Simulation summary

DFT (LDA) predicts that a sheet of In2Te3 (+1.5% biaxial strain in its plane) has a density of states within about 0.2 eV of the Fermi level of 0.427 states/eV per atom, an energy relative to the unstrained cell of 3.541 meV/atom and a mean in-plane stress, positive in tension of 1.214 N/m.